Simulation summary

* Ru(acac)3 adsorbed on Al-terminated RuAl(100) precovered with 14.9 Al per nm², 1.61 nm² cell, acac: acetylacetonate: rev-vdW-DF2 (remark: the layer is metastable) shortest bond from adsorbate Ru to surface Al 2.54 Å, shortest bond from adsorbate O to surface Al 1.78 Å, shortest bond from adsorbate C to surface Al 2.09 Å, longest C-C bond length within the adsorbate 1.52 Å, longest Ru-O bond length within the adsorbate 2.26 Å, longest C-O bond length within the adsorbate 1.52 Å